{"formula": "(2×2) phase of fcc-site O on Ir(111) at 1/4 ML coverage", "case": "surface Ir atom (bonded to 9 Ir, and to Cl of the adsorbate; 1.2 Å below the adsorbate-free surface's top heavy atom; one of 2 alike) beside intact adsorbed SiHCl3, surface coverage 0.98 nm⁻²", "xc": "PBEsol ΔSCF on r2SCAN+rVV10 geometries", "remark": "its lab check passed, but had no case like this; partly dissociated, with a bond stretched by over 18%; at best metastable, as a reacted form is lower", "E_B(Ir 4f7/2) (E_F = 0, calibrated to one experimental line) [eV]": 60.50, "Ir 4f7/2 binding energy shift relative to the substrate peak [eV]": -0.31}